Computed values

* tetragonal Sr<sub>2</sub>PoO [#129]: G₀W₀@r2SCAN (with r2SCAN's spin-orbit coupling added) computed lowest direct energy gap at the G0W0 level including spin–orbit interaction 2.78 eV, computed ΔE<sub>g</sub> (direct minus fundamental, SOC-corrected G0W0) 0.03 eV